Crystal & Space group & Theory & Average DOS within approximately ±0.4 eV of the Fermi level [states/eV per atom] \\
\hline
AuIn & P63/mmc, #194 & optB88-vdW & 0.401 \\
Ag5Te2Se & C2/c, #15 & hybrid DFT (HSE06) & 0.320 \\